DFT results

At the r2SCAN+U+rVV10 level, In$_2$CrCl$_2$F$_2$ in P$\bar{1}$ shows a maximum local spin magnetic moment μ$_{spin}$ within a sphere of 3.06 μB.